Calculated properties

We ran HSE06+D3(BJ) on Mo replacing Al near the interface of amorphous Al2O3 on a single MoS2 layer (a-Al2O3 side, 5.0 Å from interface 1, site with 4 O nearest neighbors) (remark: one site in one model; one charge is only metastable; the glass itself may hold the carrier; includes a wider rearrangement of the stack; not converged with the cell's size; this method missed its lab check) and found that its (+3/+2) charge transition level above the VBM of monolayer MoS2 is -0.07 eV, its (+3/+2) CTL below the CBM of monolayer MoS2 is 2.19 eV, its thermodynamic transition level ε(+3/+2) relative to the valence band maximum of amorphous Al2O3 is 0.70 eV and its Ec − E(+3/+2), amorphous Al2O3 is 4.74 eV.
When Hf replacing Mo near the interface of amorphous HfO2 on a single MoS2 layer (distance 3.0 Å from interface 2 into the MoS2 monolayer, site bonded to 6 S atoms) is calculated with HSE06+D3(BJ) (remark: one site in one model; a broken-symmetry spin state), the (+1/0) charge transition level above the VBM of monolayer MoS2 is 0.15 eV, the (+1/0) CTL below the CBM of monolayer MoS2 is 1.97 eV, the thermodynamic transition level ε(+1/0) relative to the valence band maximum of amorphous HfO2 is 1.06 eV, the Ec − E(+1/0), amorphous HfO2 is 4.49 eV, the (0/-1) charge transition level above the VBM of monolayer MoS2 is 0.68 eV and the (0/-1) CTL below the CBM of monolayer MoS2 is 1.44 eV.
We ran r2SCAN+rVV10 on interstitially incorporated H close to where an amorphous SiO2 film meets a single layer of MoS2 (site 0.4 Å deep in the MoS2 monolayer from interface 1, bound to 1 O (charge +1) or to 1 S (charge -1)) (remark: one site in one model; its depth differs with its charge; the same calculation in HSE06 missed its lab check) and found that its (+1/0) charge transition level above the VBM of monolayer MoS2 is 1.26 eV.